Calculated properties

crystal; case; functional; remark; result
amorphous oxide of Ga and Zn in the atomic ratio 1:2; O atom (bonded to 1 Ga and 3 Zn at 1.86 to 2.04 Å), defect-free, quenched sample 4; r2SCAN with semicore states; "such values missed their lab check; a learned potential made the glass"; ¹⁷O quadrupolar coupling constant C_Q 2.49 MHz
a-Ga2O3; "O atom (bonded to 3 Ga; 3.53 Å from the defect) at interstitial H (charge +1; as a hydroxyl; nearest metals Ga at 2.4 Å, Ga at 2.7 Å, Ga at 3.1 Å, Ga at 3.3 Å and Ga at 3.3 Å)"; LAK on r2SCAN geometries; "such values missed their lab check; a learned potential made the glass"; ¹⁷O quadrupolar coupling constant C_Q 6.11 MHz
amorphous In-Ga-Zn oxide (In:Ga:Zn = 1:2:1); "O atom (bonded to 1 In, 2 Ga and 1 Zn; 2.67 Å from the defect) at interstitial H (charge -1; as H on metal; nearest metals Ga at 1.6 Å, Zn at 2.1 Å, In at 2.8 Å, Zn at 3.0 Å and Zn at 3.2 Å)"; r2SCAN; "such values missed their lab check; a learned potential made the glass; usually not the lowest form at this charge"; "¹⁷O quadrupolar coupling constant C_Q 3.11 MHz; asymmetry parameter of the nuclear quadrupole interaction 0.84"
amorphous oxide of In and Zn in the atomic ratio 1:1; "O atom (bonded to 1 In and 3 Zn; 2.93 Å from the defect) at an O vacancy holding one H (charge +1; as H on metal; the missing O was bonded to 1 In and 3 Zn; nearest metals Zn at 2.0 Å, In at 2.2 Å, Zn at 2.3 Å, In at 3.0 Å and Zn at 3.1 Å)"; HSE06 on r2SCAN geometries; "such values missed their lab check; a learned potential made the glass; includes a lasting rearrangement of the glass"; ¹⁷O quadrupolar coupling constant C_Q -1.57 MHz
amorphous oxide of In and Ga in the atomic ratio 3:1; "O atom (bonded to 1 In and 2 Ga; 3.04 Å from the defect) at an O vacancy (charge +2; the missing O was bonded to 3 In and 1 Ga; nearest metals Ga at 2.0 Å, In at 2.3 Å, In at 2.7 Å, In at 2.8 Å and In at 3.1 Å)"; LAK on r2SCAN geometries; "such values missed their lab check; a learned potential made the glass"; ¹⁷O quadrupolar coupling constant C_Q 5.12 MHz
amorphous In-Zn oxide (In:Zn = 5:1); O atom (bonded to 4 In at 2.17 to 2.22 Å), defect-free, quenched sample 6; LAK on r2SCAN geometries; "such values missed their lab check; a learned potential made the glass"; ¹⁷O quadrupolar coupling constant C_Q -1.41 MHz
amorphous oxide of In and Zn in the atomic ratio 2:1; "O atom (bonded to 3 In; 3.84 Å from the defect) at interstitial H (charge -1; as a hydroxyl; nearest metals Zn at 2.4 Å, Zn at 2.5 Å, Zn at 2.5 Å, Zn at 2.6 Å and In at 3.0 Å)"; r2SCAN; "such values missed their lab check; a learned potential made the glass; it may ionize in a larger cell; metals trap two of the electrons, and in HSE06 such forms are almost never as stable as charge +1"; "¹⁷O quadrupolar coupling constant C_Q 4.49 MHz; asymmetry parameter of the nuclear quadrupole interaction 0.31"
amorphous indium gallium zinc oxide with an atomic ratio of In:Ga:Zn = 2:3:1; "O atom (bonded to 3 Ga; 2.68 Å from the defect) at an O vacancy with one H 2.9 Å away (charge -1; as H on metal; the missing O was bonded to 2 In and 2 Ga; the metals nearest to the vacant site are Zn at 0.9 Å, In at 2.2 Å, In at 2.4 Å, Ga at 2.6 Å and Zn at 3.4 Å)"; HSE06 on r2SCAN geometries; "such values missed their lab check; a learned potential made the glass; metals trap two of the electrons, and in HSE06 such forms are almost never as stable as charge +1; the sign means little, as η is near 1"; ¹⁷O quadrupolar coupling constant C_Q 4.57 MHz
amorphous indium gallium zinc oxide with an atomic ratio of In:Ga:Zn = 5:1:3; "O atom (bonded to 2 In and 2 Zn; 3.61 Å from the defect) at interstitial H (charge -1; as a hydroxyl; nearest metals Zn at 2.3 Å, Zn at 2.4 Å, In at 2.5 Å, Zn at 2.7 Å and Ga at 2.8 Å)"; r2SCAN; "such values missed their lab check; a learned potential made the glass; the structure isn't a minimum in HSE06; it may ionize in a larger cell; metals trap two of the electrons, and in HSE06 such forms are almost never as stable as charge +1; includes a lasting rearrangement of the glass; the sign means little, as η is near 1"; "¹⁷O quadrupolar coupling constant C_Q -2.69 MHz; asymmetry parameter of the nuclear quadrupole interaction 0.96"
a-In2O3; "O atom (bonded to 3 In; 2.69 Å from the defect) at an O vacancy holding two H (charge +2; as one H on metal and a hydroxyl; the missing O was bonded to 4 In; nearest metals In at 2.0 Å, In at 2.3 Å, In at 2.4 Å, In at 2.9 Å and In at 4.0 Å)"; HSE06 on r2SCAN geometries; "such values missed their lab check; a learned potential made the glass"; ¹⁷O quadrupolar coupling constant C_Q 4.98 MHz
amorphous oxide of Ga and Zn in the atomic ratio 1:5; "O atom (bonded to 1 Ga and 3 Zn; 3.49 Å from the defect) at an O vacancy holding one H (charge -1; as H on metal; the missing O was bonded to 4 Zn; nearest metals Zn at 1.6 Å, Zn at 1.7 Å, Zn at 1.7 Å, Zn at 2.2 Å and Zn at 3.5 Å)"; HSE06 on r2SCAN geometries; "such values missed their lab check; a learned potential made the glass; metals trap two of the electrons, and in HSE06 such forms are almost never as stable as charge +1"; ¹⁷O quadrupolar coupling constant C_Q -2.99 MHz
amorphous oxide of Ga and Zn in the atomic ratio 5:1; O atom (bonded to 3 Ga at 1.83 to 1.98 Å) (the higher in coupling of 2 such), defect-free, quenched sample 7; r2SCAN with semicore states; "such values missed their lab check; a learned potential made the glass"; ¹⁷O quadrupolar coupling constant C_Q 5.30 MHz
amorphous indium gallium zinc oxide with an atomic ratio of In:Ga:Zn = 1:4:1; "O atom (bonded to 2 In and 1 Ga; 2.61 Å from the defect) at an O vacancy holding two H (charge +2; as one H on metal and a hydroxyl; the missing O was bonded to 3 Ga; nearest metals Ga at 1.5 Å, Zn at 2.9 Å, Ga at 3.0 Å, Ga at 3.0 Å and Ga at 3.0 Å)"; HSE06 on r2SCAN geometries; "such values missed their lab check; a learned potential made the glass; includes a lasting rearrangement of the glass"; ¹⁷O quadrupolar coupling constant C_Q 5.72 MHz
amorphous In-Ga oxide (In:Ga = 1:5); O atom (bonded to 3 Ga at 1.85 to 1.89 Å), defect-free, quenched sample 6; LAK on r2SCAN geometries; "such values missed their lab check; a learned potential made the glass"; ¹⁷O quadrupolar coupling constant C_Q 6.22 MHz
amorphous oxide of In and Zn in the atomic ratio 1:2; "O atom (neighbours Zn at 1.96 Å (which has 4 O), Zn at 1.98 Å (4 O), In at 2.14 Å (5 O), In at 2.46 Å (5 O); 3.73 Å from the defect) at an O vacancy (charge +2; the missing O was bonded to 5 Zn; nearest metals Zn at 2.0 Å, Zn at 2.1 Å, Zn at 2.1 Å, Zn at 2.5 Å and Zn at 2.5 Å)"; HSE06 on r2SCAN geometries; "such values missed their lab check; a learned potential made the glass; includes a lasting rearrangement of the glass"; "¹⁷O quadrupolar coupling constant C_Q -1.35 MHz; asymmetry parameter of the nuclear quadrupole interaction 0.67"
amorphous indium gallium zinc oxide with an atomic ratio of In:Ga:Zn = 3:1:2; "O atom (bonded to 1 In, 1 Ga and 1 Zn; to 1 In, 1 Ga and 2 Zn without the defect; 3.14 Å from the defect) at interstitial H (charge +1; as a hydroxyl; nearest metals Zn at 2.4 Å, Zn at 2.5 Å, Zn at 2.7 Å, Zn at 2.8 Å and Ga at 3.1 Å)"; LAK on r2SCAN geometries; "such values missed their lab check; a learned potential made the glass"; ¹⁷O quadrupolar coupling constant C_Q 4.79 MHz
amorphous In-Ga oxide (In:Ga = 2:1); O atom (bonded to 3 In at 2.07 to 2.13 Å), defect-free, quenched sample 7; r2SCAN with semicore states; "such values missed their lab check; a learned potential made the glass"; ¹⁷O quadrupolar coupling constant C_Q 4.37 MHz
amorphous oxide of In and Ga in the atomic ratio 1:2; "O atom (bonded to 3 Ga; 2.54 Å from the defect) at an O vacancy holding one H (charge +1; as H on metal; the missing O was bonded to 1 In and 2 Ga; nearest metals Ga at 1.9 Å, In at 2.2 Å, Ga at 2.3 Å, Ga at 3.1 Å and Ga at 3.7 Å)"; LAK on r2SCAN geometries; "such values missed their lab check; a learned potential made the glass"; ¹⁷O quadrupolar coupling constant C_Q 4.48 MHz
amorphous oxide of Ga and Zn in the atomic ratio 2:1; O atom (bonded to 3 Ga at 1.89 to 2.08 Å), defect-free, quenched sample 7; LAK on r2SCAN geometries; "such values missed their lab check; a learned potential made the glass"; ¹⁷O quadrupolar coupling constant C_Q 4.91 MHz
amorphous indium gallium zinc oxide with an atomic ratio of In:Ga:Zn = 1:3:6; "O atom (bonded to 1 In and 3 Zn; to 1 In, 1 Ga and 2 Zn without the defect; 3.60 Å from the defect) at an O vacancy (charge 0; the missing O was bonded to 2 Ga and 1 Zn; nearest metals Ga at 1.0 Å, Ga at 2.0 Å, Zn at 2.4 Å, Zn at 3.1 Å and Zn at 3.6 Å)"; LAK on r2SCAN geometries; "such values missed their lab check; a learned potential made the glass; the sign means little, as η is near 1"; ¹⁷O quadrupolar coupling constant C_Q -1.74 MHz
amorphous indium gallium zinc oxide with an atomic ratio of In:Ga:Zn = 1:1:2; "O atom (bonded to 1 In, 1 Ga and 1 Zn; 2.75 Å from the defect) at an O vacancy holding one H (charge +1; as H on metal; the missing O was bonded to 2 Ga and 1 Zn; nearest metals Ga at 1.8 Å, Zn at 2.2 Å, Ga at 2.9 Å, Zn at 3.1 Å and Zn at 3.2 Å)"; r2SCAN; "such values missed their lab check; a learned potential made the glass; includes a lasting rearrangement of the glass"; "¹⁷O quadrupolar coupling constant C_Q 5.96 MHz; asymmetry parameter of the nuclear quadrupole interaction 0.38"
amorphous oxide of Ga and Zn in the atomic ratio 1:1; "O atom (neighbours Ga at 1.81 Å (which has 4 O), Zn at 1.89 Å (4 O), Ga at 1.90 Å (3 O); 2.96 Å from the defect) at an O vacancy (charge 0; the missing O was bonded to 1 Ga and 2 Zn; nearest metals Ga at 1.5 Å, Zn at 1.8 Å, Zn at 2.1 Å, Ga at 2.8 Å and Ga at 3.3 Å)"; r2SCAN; "such values missed their lab check; a learned potential made the glass"; "¹⁷O quadrupolar coupling constant C_Q 5.33 MHz; asymmetry parameter of the nuclear quadrupole interaction 0.52"
amorphous indium gallium zinc oxide with an atomic ratio of In:Ga:Zn = 1:1:4; "O atom (bonded to 1 In, 1 Ga and 1 Zn; 3.23 Å from the defect) at an O vacancy holding one H (charge +1; as H on metal; the missing O was bonded to 2 In and 2 Zn; nearest metals In at 1.9 Å, Zn at 2.0 Å, Zn at 2.2 Å, In at 3.0 Å and Ga at 3.0 Å)"; r2SCAN; "such values missed their lab check; a learned potential made the glass"; "¹⁷O quadrupolar coupling constant C_Q 3.63 MHz; asymmetry parameter of the nuclear quadrupole interaction 0.14"
amorphous In-Ga-Zn oxide (In:Ga:Zn = 10:1:1); "O atom (neighbours Ga at 1.88 Å (which has 4 O), Zn at 1.97 Å (4 O), In at 2.22 Å (5 O), In at 2.33 Å (5 O); 2.85 Å from the defect) at interstitial H (charge -1; as H on metal; nearest metals In at 1.8 Å, Zn at 2.7 Å, In at 2.9 Å, In at 3.3 Å and Ga at 3.3 Å)"; r2SCAN; "such values missed their lab check; a learned potential made the glass; the structure isn't a minimum in HSE06; usually not the lowest form at this charge"; "¹⁷O quadrupolar coupling constant C_Q -2.67 MHz; asymmetry parameter of the nuclear quadrupole interaction 0.28"